Simulation summary

| formula | symmetry | system | functional | remark | result |
|---|---|---|---|---|---|
| Sc2Ta2Al3 | P6/mmm | - | r2SCAN | - | density of electronic states g(E) within roughly 0.2 eV on either side of the Fermi level 0.536 states/eV per atom |
| InBi (indium monobismuthide) | P4/nmm | uniaxial strain ∥ [001]: -2.4% | PBE | doubtful | density of electronic states g(E) within roughly 0.2 eV on either side of the Fermi level 0.321 states/eV per atom |
| PtIr3 | P2/m | - | LAK | - | density of electronic states g(E) within roughly 0.2 eV on either side of the Fermi level 1.149 states/eV per atom; average vF 5.219 10⁵ m/s |
| MgGeSb2 | R3m | lattice fixed to that of MgSnSb2 | PBEsol | - | density of electronic states g(E) within roughly 0.2 eV on either side of the Fermi level 0.396 states/eV per atom; average vF 3.449 10⁵ m/s |
| Li2ScTaS4 | P2/m | +3% uniaxial strain along [010] | PBEsol | - | density of electronic states g(E) within roughly 0.2 eV on either side of the Fermi level 0.372 states/eV per atom |
| TaSiC2 | R3m | - | r2SCAN | - | density of electronic states g(E) within roughly 0.2 eV on either side of the Fermi level 0.366 states/eV per atom; average vF 3.752 10⁵ m/s |
| BaGe | P63/mmc | started as wurtzite | r2SCAN | - | density of electronic states g(E) within roughly 0.2 eV on either side of the Fermi level 2.705 states/eV per atom; ΔE relative to Cmcm 888.6 meV/atom |
| BaCaRuO4 | I4mm | -3% (001) biaxial strain | PBEsol | - | density of electronic states g(E) within roughly 0.2 eV on either side of the Fermi level 0.415 states/eV per atom; strain-induced change in total energy 30.12 meV/atom; avg. in-plane stress (+ = tension) -12.83 GPa |
| NbAl3 (niobium trialuminide) | Cmmm | - | LDA | - | density of electronic states g(E) within roughly 0.2 eV on either side of the Fermi level 0.518 states/eV per atom; average vF 5.201 10⁵ m/s |
| GeSe (germanium(II) selenide) | P63/mmc | - | SCAN | - | density of electronic states g(E) within roughly 0.2 eV on either side of the Fermi level 0.132 states/eV per atom |
| BiBa2NbO6 | P4/mmm | - | PBEsol | - | density of electronic states g(E) within roughly 0.2 eV on either side of the Fermi level 0.120 states/eV per atom |
| Pt2PdSi | P21/m | lattice fixed to that of Pt2GeSi | PBEsol | - | density of electronic states g(E) within roughly 0.2 eV on either side of the Fermi level 0.490 states/eV per atom |